| Crystal | Space group | Case | Method | Q_Si (Bader, single atom at r = 3.0 Å from the defect centre) [e] | Mean Bader charge per atom for 2 C atoms lying 3.0 Å from the defect center [e] | Q_C (Bader, single atom at r = 3.2 Å from the defect centre) [e] | Q_Si (Bader, single atom at r = 3.3 Å from the defect centre) [e] | Mean Bader charge per atom for 2 Si atoms lying 3.4 Å from the defect center [e] | Mean Bader charge per atom for 3 C atoms lying 3.6 Å from the defect center [e] |
|---|---|---|---|---|---|---|---|---|---|
| 4H-SiC | P6_3mc, #186 | nearest-neighbor F_C–Ti_Si pair, 4H polytype, -1 charge state, at the C site with 4 Si neighbors at 1.89 Å and the Si site with 4 C neighbors at 1.89–1.90 Å | r²SCAN | 2.74 | -2.75 | -2.73 | 2.73 | 2.74 | -2.77 |